DFT results

1. C6H6N2O2Te (space group P-1), at 1 GPa: r²SCAN+D3(BJ) lattice parameter a 4.812 Å, b 5.894 Å, lattice parameter c 12.91 Å, density 2.446 g/cm^3, avg. NN distance rNN 1.184 Å, minimum first-shell distance around C 1.080 Å
2. ClISc (space group P1, no. 1), under biaxial strain of +0.75% in the (001) plane: r²SCAN+D3(BJ) lattice parameter a 7.538 Å, b 7.648 Å, lattice parameter c 7.835 Å, density 3.881 g/cm^3, avg. NN distance rNN 2.688 Å, minimum first-shell distance around Cl 2.548 Å
3. SSe7Sn3Ti (space group Pm, no. 6), under biaxial strain of -2.4% in the (001) plane: r²SCAN+D3(BJ) lattice parameter a 6.388 Å, b 3.659 Å, lattice parameter c 12.47 Å, density 5.633 g/cm^3, avg. NN distance rNN 2.601 Å, minimum first-shell distance around Ti 2.404 Å
4. NiO4V (space group C2/m, no. 12), uniaxially strained by +3% along [010]: r2SCAN meta-GGA lattice parameter a 11.43 Å, b 3.782 Å, lattice parameter c 6.402 Å, density 4.359 g/cm^3, avg. NN distance rNN 1.766 Å, minimum first-shell distance around V 1.625 Å
5. TaW5 (space group P4/mmm, no. 123), under biaxial strain of -1% in the (001) plane: r2SCAN meta-GGA lattice parameter a 3.155 Å, lattice parameter c 9.686 Å, density 18.95 g/cm^3, avg. NN distance rNN 2.743 Å, minimum first-shell distance around Ta 2.783 Å, distance from tantalum to the furthest atom in its first coordination sphere 2.783 Å
6. InGaTe2 (space group I222), at 2 GPa: r2SCAN meta-GGA lattice parameter a 6.892 Å, b 8.152 Å, lattice parameter c 8.221 Å, density 6.323 g/cm^3, avg. NN distance rNN 2.855 Å, minimum first-shell distance around Ga 2.648 Å
7. 2H-S2Sn (space group P-3m1, no. 164): HSE06+D3 lattice parameter a 3.648 Å, lattice parameter c 6.080 Å, density 4.332 g/cm^3, avg. NN distance rNN 2.557 Å, minimum first-shell distance around Sn 2.557 Å, distance from tin to the furthest atom in its first coordination sphere 2.557 Å; vs experimental value: a = 3.639, c = 5.884 Å (CdI2 type), density 4.5 g/cm³ (berndtite, synthetic)
8. HfNi3Si4 (space group Pm), -4.5% biaxial strain in the (010) plane: r2SCAN meta-GGA lattice parameter a 4.739 Å, b 3.673 Å, lattice parameter c 6.200 Å, density 7.430 g/cm^3, avg. NN distance rNN 2.299 Å, minimum first-shell distance around Ni 2.228 Å